Computed values

crystal	space group	case	theory	remark	lowest zone-center optical phonon frequency (negative if imaginary) [cm^-1]
Ni2CoMn	C2/m, monoclinic	-	PET-OMat-S (machine-learned potential)	-	117.2
Pb2AlNbO6	Fm-3m	-	SevenNet-l3i5 (machine-learned potential)	-	-32.62
CuPt2Mo	I4/mmm, tetragonal	-	MACE-MPA-0 (machine-learned potential)	-	112.3
ZnGaSnSb3	Imm2	-	PBEsol	-	37.51
Sr4SeTe3	Cmmm, orthorhombic	-	PET-MAD-S 1.6 (machine-learned potential)	-	51.25
ZnAgSc2	Pmma, orthorhombic	-	MACE-MPA-0 (machine-learned potential)	-	34.70
TiAgCoCu	Pmmm	-	MACE-MPA-0 (machine-learned potential)	doubtful: it relaxed to a cell whose proportions differ from the given one's by over 8%	72.34
Fe3LiC	Pm-3m, cubic	-	r2SCAN	doubtful	112.3
PtV5Nb3	Imm2, orthorhombic	-	PET-OMat-S (machine-learned potential)	-	100.9
V2HfTe4	C2/m, monoclinic	-	PET-OMat-S (machine-learned potential)	not the ground state	61.46
SnSe	-	2D sheet, +1.5% equibiaxial in-plane strain	PBEsol	-	37.34
Sr3Si2SnGe	Imm2	-	PET-OMat-S (machine-learned potential)	-	-49.02